Simulation summary

gas-phase ion-pair formation e⁻ + Ni(EtCp) → Ni⁺ + EtCp⁻ + e⁻ by PBE0-D3(BJ)//ωB97X-D3(BJ) (remark: not checked against measurements) → thermochemical threshold energy at 0 K 8.78 eV
In-Ga-Zn oxide (amorphous, 1:3:2 metal atomic ratio), O atom (bonded to 2 Ga and 1 Zn; 3.41 Å from the defect) at interstitial H (charge -1; as a hydroxyl; nearest metals Zn at 2.2 Å, Ga at 2.5 Å, Ga at 2.7 Å, In at 2.8 Å and Ga at 3.0 Å) by HSE06 on r²SCAN geometries (remark: such values missed their lab check; a learned potential made the glass; it may ionize in a larger cell; metals trap two of the electrons, and in HSE06 such forms are almost never as stable as charge +1; includes a lasting rearrangement of the glass) → quadrupole coupling C_Q of ¹⁷O 5.34 MHz
CHCHCCCH adsorbed on CoSi(100) exposing both Co and Si atoms by rev-vdW-DF2 → shortest bond from adsorbate C to surface Si 1.87 Å, shortest bond from adsorbate C to surface Co 1.88 Å, longest C-H bond length within the adsorbate 1.10 Å, longest C-C bond length within the adsorbate 1.45 Å
polar orthorhombic (Pca21) HfO2 with Y on 12.5% of the cation sites and compensating vacancies on 3.12% of the O sites, stress-free, one quasi-random Hf28Y4O62 cell by r²SCAN+rVV10 → lattice constant a 5.244 Å, lattice constant b 5.057 Å, lattice constant c 5.108 Å
ZrO₂ + 6.25 at.% Sm (cation basis), orthorhombic Pbca, antipolar, with 1.56% of O sites empty to balance the dopant charge, zero stress, one Zr₃₀Sm₂O₆₃ special quasirandom structure (SQS) by HSE06 on r²SCAN+rVV10 geometries (remark: not checked against measurements) → energy relative to the polar Pca21 phase -1.7 meV per formula unit
carbon (Fd3̄m), cleavage along a (111) plane decorated with H interstitials, Γ_H = 18.24 nm⁻² (1 per primitive 2D cell), cell charge q = 0, cleaved between atomic planes spaced by 1.54 Å by PBEsol on rescaled r²SCAN geometries (remark: not checked against measurements; the guests by themselves already part the crystal) → change in the rigid work of separation per H atom (from the pure crystal's) -4.31 eV, peak traction (in rigid separation, estimated at r2SCAN's peak opening) 0.83 GPa, relative change in the peak traction (from the pure crystal's, estimated at r2SCAN's peak opening) -99.2 %
gas-phase dissociative electron attachment e⁻ + InCl2(OSiMe3) → InCl(OSiMe3) + Cl⁻ by r²SCAN-D4//ωB97X-D3(BJ) (remark: not checked against measurements) → thermochemical threshold energy at 0 K 0.12 eV
amorphous SiO₂ with 4.1 OH/nm², reaction C2H2N3* + H* → triazole at a full inhibitor layer of 1,2,4-triazole (bound by triazole + OH* → C2H2N3* + H2O; 3.4 per nm²), 1.45 nm² surface unit cell by transition-state theory on rev-vdW-DF2//r²SCAN+rVV10 (remark: r2SCAN+rVV10 missed its lab check on layers' densities and losses; a lower path may exist; one patch of a glass that a learned potential made; the adsorbed product is no minimum; the loss may only thin the layer; the products lie above the transition state; the slab has a lower form) → log10 of the net rate per site in s⁻¹, ignoring competing reactions (150 °C) -3.6, log10 of the net rate per site in s⁻¹, ignoring competing reactions (250 °C) 0.4, log10 of the net rate per site in s⁻¹, ignoring competing reactions (350 °C) 3.2, log10 of the net rate per site in s⁻¹, ignoring competing reactions (450 °C) 5.1
gas-phase dissociative ionization e⁻ + Ru(CO)4(NMe3) → Ru(CO)3(NMe3) + CO⁺ + 2 e⁻ by ωB97M-V//ωB97X-D3(BJ) (remark: not checked against measurements) → thermochemical threshold energy at 0 K 15.35 eV
amorphous ternary oxide containing gallium and zinc in a mole ratio of 1 to 5, O atom (bonded to 1 Ga and 3 Zn; to 1 Ga and 2 Zn without the defect; 3.67 Å from the defect) at an O vacancy (charge +2; the missing O was bonded to 4 Zn; nearest metals Zn at 2.4 Å, Zn at 2.5 Å, Zn at 2.5 Å, Zn at 2.7 Å and Zn at 3.6 Å) by HSE06 on r²SCAN geometries (remark: such values missed their lab check; a learned potential made the glass) → quadrupole coupling C_Q of ¹⁷O -2.89 MHz
HNEtMe adsorbed on Si(100)-(2×1), with one Cl on each dimer atom, molecularly adsorbed at 0.85 per nm² by r²SCAN+rVV10 (remark: not checked against measurements) → adsorption energy (negative if bound) -0.31 eV
reaction Ti(N(CH3)2)(NH2)* → Ti(N(CH3)2)(NH)* + H* on N/Ti-terminated TiN(100) by RPBE//rev-vdW-DF2 (remark: this method puts whole depositions too far uphill) → reaction energy (each species adsorbed separately) 0.65 eV
Cl_O in amorphous In-Zn oxide (In:Zn = 1:5), O site, host d(O–Zn) = 1.94, 1.94, 2.03, 2.14 Å, E_F = E_CBM, μ = ½E(Cl₂) and ½E(O₂) by r²SCAN (remark: a learned potential made the glass; not checked against measurements; one site in one model) → formation energy (charge +1) 0.52 eV
an isolated pair of neutral N and Re atoms, lowest electronic state found, spin-unrestricted by scalar-relativistic MP2 (remark: unlike r2SCAN's) → net number of unpaired spins (1.3 Å apart) 2, net number of unpaired spins (1.4 Å apart) 2
glassy InGaZnO₄, O atom (bonded to 2 In and 1 Zn; 2.97 Å from the defect) at an O vacancy (charge 0; the missing O was bonded to 1 Ga and 3 Zn; nearest metals Zn at 1.7 Å, Zn at 1.8 Å, Ga at 1.8 Å, Zn at 2.6 Å and In at 3.4 Å) by LAK on r²SCAN geometries (remark: such values missed their lab check; a learned potential made the glass) → quadrupole coupling C_Q of ¹⁷O 5.29 MHz
the transition state of the gas-phase ligand exchange ReF6 + Si2H6 → ReHF5 + SiH3SiH2F, doublet path by ωB97X-D3(BJ) → Si-F distance (forming bond) 2.09 Å, Si-F Mayer bond order (forming bond) 0.32
gas-phase ion-pair formation e⁻ + AlMe2(OSiMe3) → AlMe2⁺ + OSiMe3⁻ + e⁻ by B2GP-PLYP-D3(BJ)//ωB97X-D3(BJ) (remark: not checked against measurements) → thermochemical threshold energy at 0 K 9.08 eV
reaction Al(acac)(CH3)* → Al(acac)* + CH3* on Co(0001), acac: acetylacetonate by RPBE//rev-vdW-DF2 (remark: this method puts whole depositions too far uphill) → reaction energy (each species adsorbed separately) -0.77 eV
gas-phase ion-pair formation e⁻ + Ga(NHMe) → Ga⁺ + NHMe⁻ + e⁻ by CCSD(T)//ωB97X-D3(BJ) (remark: not checked against measurements) → thermochemical threshold energy at 0 K 8.93 eV
SrSn4 (Cmcm), r2SCAN structure, axes a < c < b by r²SCAN + spin-orbit coupling → ballistic conductance per area (across the (001) plane) 0.422 ×10¹⁵ S/m², ballistic conductance per area (across the (100) plane) 0.544 ×10¹⁵ S/m², ballistic conductance per area (across the (010) plane) 0.439 ×10¹⁵ S/m², ballistic conductance per area (across the (110) plane) 0.535 ×10¹⁵ S/m², ballistic conductance per area (across the (101) plane) 0.510 ×10¹⁵ S/m², ballistic conductance per area (across the (011) plane) 0.420 ×10¹⁵ S/m²
the aqueous cleavage of the P-O bond of PO(OH)2-OSi(OH)3 (a cluster model of phosphosilicate glass) by HF2⁻, 3 further explicit waters, etchant at 1 mol/L, associative path by r²SCAN-D4/SMD//B3LYP-D4 (remark: this method missed its lab check) → Gibbs energy of the reactant complex relative to the separated reactants (25 °C) -41.7 kJ/mol, Gibbs energy of the first transition state relative to the separated reactants (P-F forms and H transfer, 25 °C) 68.3 kJ/mol, Gibbs energy of the intermediate relative to the separated reactants (adduct, 25 °C) 50.0 kJ/mol, Gibbs energy of the second transition state relative to the separated reactants (P-O breaks and 3 H transfers, 25 °C) 64.2 kJ/mol, Gibbs energy of the product complex relative to the separated reactants (25 °C) -38.0 kJ/mol
copper dialuminide (I4/mcm), unsupported (110) film with a thickness of 1.84 nm, made, atomic layers: 17, termination: Al on both faces, as-cut spacing to next Al layer: 1.35 Å, adsorbate: ordered O on top face, coverage: 4.9 atoms/nm², temperature: 300 K, transport direction: [11̄1̄] by RPBE on rescaled r²SCAN geometries (remark: not checked against measurements) → ballistic conductance per width 13.8 G₀/nm, ballistic conductance per cross-sectional area 0.572 ×10¹⁵ S/m², ratio to the bulk's ballistic conductance per area 0.589, ratio to the bulk's conductivity (at the same constant relaxation time) 0.385, ratio to the clean film's ballistic conductance (along the same crystal direction) 0.711
Cd-doped wurtzite ZnO with Cd on 25% of cation sites, (0001) film, +1% epitaxial strain, one Zn₃₆Cd₁₂O₄₈ SQS supercell by r²SCAN+rVV10 → mean Born effective charge of Zn (perpendicular to c) 2.16 e, mean Born effective charge of Zn (along c) 2.15 e, mean Born effective charge of Cd (perpendicular to c) 2.23 e, mean Born effective charge of Cd (along c) 2.27 e, mean Born effective charge of O (perpendicular to c) -2.18 e, mean Born effective charge of O (along c) -2.18 e
reactant-side complex (gas-phase oxidative addition, Rh(CH₂CHCH₂)(CO) + H₂O → RhH(CH₂CHCH₂)(OH)(CO)), 2S+1 = 1 by ωB97M-V//ωB97X-D3(BJ) (remark: not checked against measurements) → enthalpy at 298 K relative to the separated reactants -65.8 kJ/mol